When parallel bilayer InSe sliding from the AbbA BccB to the AbbA CaaC configuration (biaxial strain ε = -4%, site order: bottom to top, uppercase = anion) is calculated with r2SCAN+rVV10 (remark: not checked against measurements), the unit-cell parameter frozen at the single-layer value for the imposed strain is 3.845 Å, the change in the electrostatic potential offset (upper vacuum plateau minus lower) is 16.9 mV, the switchable vertical polarization in 2D (half the absolute difference in areal dipole density between the two states) is 0.075 pC/m, the E_b is 15.21 meV/Å², the sliding energy barrier is 14.43 meV per unit cell and the energy barrier per unit area for interlayer sliding is 1.127 meV/Å². When SiH3Cl on the Si-terminated tetragonal MoSi2(112) surface at an initial Mo coverage of 19.4 atoms/nm² (lateral cell area: 1.24 nm²) is calculated with rev-vdW-DF2 (remark: an adsorbed state may be short-lived; it may split as it lands), the shortest Cl–Mo bond length between adsorbate and surface is 2.51 Å, the d_max(Si-H) within the adsorbate is 1.49 Å and the d(Si–Cl) in the adsorbate is 2.15 Å. When a Ga atom (bonded to 4 O; 3.93 Å from the defect) at an O vacancy holding one H (charge +1; as H on metal; the missing O was bonded to 2 In and 1 Zn; nearest metals In at 2.1 Å, Zn at 2.5 Å, In at 2.6 Å, Zn at 2.9 Å and Zn at 3.7 Å) in amorphous InGaZnO4 of low density (4.75 g/cm³) is calculated with r²SCAN (remark: such values missed their lab check; a learned potential made the glass), the NQCC C_Q for Ga-71 is 17.7 MHz and the η (EFG) is 0.35. When Ge_i migration in 4H-SiC (path: the lowest for long-range travel within one plane, charge 0) is calculated with GGA-PBEsol (remark: a rival form or path lies close; not checked against measurements), the lowest principal value of the elastic dipole difference, saddle point minus orientation-averaged ground state (positive = expansive) is -18.1 eV, the intermediate principal component of the activation elastic dipole, saddle point minus orientation-averaged ground state (positive if it expands the crystal) is -2.7 eV and the maximum eigenvalue of the elastic dipole difference P_saddle − ⟨P_gs⟩, with ⟨ ⟩ the average over orientations (positive = expansive) is 4.8 eV. When MoO2Cl2 adsorbed on a full inhibitor layer of (dimethylamino)trimethylsilane (bound by SiMe3(NMe2) + H* → SiC3H9* + C2H7N; 2.0 per nm²) on β-Si3N4(0001) with 6.0 OH and 6.0 NH per nm² (1.50 nm² cell) is calculated with transition-state theory on HSE06-D3(BJ)//r2SCAN+rVV10 (remark: not checked against measurements; the slab has a lower form; with estimated vibrations), the log10 k_des (k_des in s⁻¹) for desorption of the intact molecule at 250 °C is 13.0. We ran r2SCAN+rVV10 on the etch step (*O)SiF3 + MeOH(g) → *OH + SiF3(OCH3)(g) (MeOH breaking the last Si-O back bond; once the site has reacted with 2 HF) on hydroxylated α-cristobalite SiO2(101) (4.9 OH/nm², single silanols) (1.63 nm² slab model) and found that its r(O–H) (newly formed bond, product) is 0.96 Å. We ran transition-state theory on optB88-vdW//r2SCAN+rVV10 on the reaction [C2H5O]* + MoO2Cl2 → Cl* + [C2H5O]MoO2Cl at a full inhibitor layer of ethanol (bound by EtOH + OH* → C2H5O* + H2O; 5.9 per nm²) on amorphous HfO2 surface bearing 6.7 OH groups per nm² (surface cell area 1.19 nm², p = 10 Pa) (remark: not checked against measurements; from a constrained structure, not a true saddle; one patch of a glass that a learned potential made; the constraint may raise the top; with estimated vibrations) and found that its activation energy of the reaction from the adsorbed state, from the local Arrhenius slope at 400 °C is 0.47 eV, its log10 of the surface reaction rate constant relative to the adsorbed state, k in s⁻¹, T = 400 °C is 8.2 and its decadic logarithm of the reaction probability per incident molecule at 400 °C is -4.1. We ran PBEsol ΔSCF on r2SCAN+rVV10 geometries on an O atom (in C4H10AlO; bonded to C and Al, and to 2 Mo of the surface) of reacted AlMe2(OiPr) (split into C4H10AlO (on Mo) and CH3 (on Mo)) on clean (110) surface of molybdenum (at a coverage of 0.89/nm²) (remark: its lab check passed, but had no case like this; other products may be lower) and found that its O 1s XPS peak position on a Fermi-referenced binding-energy scale calibrated with one measured line is 532.25 eV. We ran r2SCAN+rVV10 with spin–orbit coupling on free-standing 1T-ZrSe2 monolayer with P at the Se site (remark: depends on the cell's size; one charge is never the lowest in HSE06 (negative U); such values missed their lab check) and found that its (0/+) CTL above the VBM is -0.46 eV, its (0/+) CTL below the CBM is 1.15 eV and its (+1/0) charge transition level relative to the vacuum level is -6.29 eV. When gaseous RuO2H2⁺ (doublet, rearranged, cation of: dihydridodioxoruthenium) is calculated with ωB97X-D3(BJ), the minimum Ru-O distance is 1.625 Å and the minimum Ru-H distance is 1.820 Å. When Zr4CuP (P4/mcc) (r2SCAN structure) is calculated with HSE06 + Boltzmann transport with a constant mean free path (remark: the same calculation in r2SCAN missed its lab check), the 295 K Hall concentration (unsigned, from the mean Hall coefficient) is 3.89 ×10²² cm⁻³ and the ratio of Hall mobility to mean free path (in nm) at 295 K is 0.876 cm²/Vs. When 1 ML H(fcc)/Ru(0001) is calculated with r2SCAN on r2SCAN+rVV10 geometries, the vacuum work function is 5.00 eV. When aluminum-site nickel (Ni_Al) in InAl7N8 (Cm, No. 8) (ordered compound, not a random alloy, Wyckoff site 2a, 4 × N at d_avg = 1.91 Å) is calculated with HSE06, the shortest Ni–N bond length, q = +1 is 1.89 Å, the Ni off-site displacement, q = +1 is 0.02 Å, the shortest Ni–N bond length, q = 0 is 1.93 Å, the Ni off-site displacement, q = 0 is 0.01 Å, the shortest Ni–N bond length, q = -1 is 2.02 Å and the Ni off-site displacement, q = -1 is 0.03 Å. We ran harmonic transition-state theory on rev-vdW-DF2 on the dissociation of adsorbed SiBrI2 into adsorbed SiBrI and adsorbed I on the Si-terminated (021) surface of C49-TiSi2 (indexed with a < c < b) (remark: this method missed its lab check on barriers; the surface itself rearranges; an adsorbate has partly split; further bonds break past the saddle) and found that its log10 of the forward rate coefficient in s⁻¹ at 200 °C is 10.7, its log10 of the forward rate coefficient in s⁻¹ at 300 °C is 11.0 and its log10 of the forward rate coefficient in s⁻¹ at 400 °C is 11.2. When cleavage of the BCl(O2CH)–Cl bond in gas-phase BCl2(O2CH) is calculated with r2SCAN-D4//ωB97X-D3(BJ) (remark: not checked against measurements), the bond dissociation energy (BDE) at 0 K is 4.28 eV. We ran r²SCAN on H at an interstitial site in amorphous In-Ga-Zn oxide (In:Ga:Zn = 2:1:3 at. ratio) (mean over O sites coordinated by 2 In and 2 Zn) (remark: a learned potential made the glass; not checked against measurements) and found that its energy relative to the average O site, charge +1 is -0.04 eV.